Calculated properties

At the DFT-r2SCAN level, Y4Ir2AgAuC2 (I4/mmm, No. 139) (remark: doubtful: the cell and its end members may not have kept one structure) shows a mixing enthalpy with respect to P4/mmm Y2IrAuC and P4/mmm Y2IrAgC of -0.876 meV atom⁻¹.